## langbeinite-type Rb$_2$Mg$_2$W$_3$O$_{12}$, (111) facet
r²SCAN results
surface energy: 0.60 J/m2